According to r2SCAN, Ba2ZnAs2 (Ibam) has a net spin moment of 0.00 μ_B/atom. According to r2SCAN, ZnGeO₃ ilmenite has a net spin moment of 0.00 μ_B/atom. According to r²SCAN+U, cryolite-type Na3CuF6 (P21/c) (remark: the magnetic order is undecided) has a net spin moment of 0.20 μ_B/atom. At the r2SCAN level, Fe₂SrAs₂ (I4/mmm) shows a net spin moment of 0.00 μ_B/atom.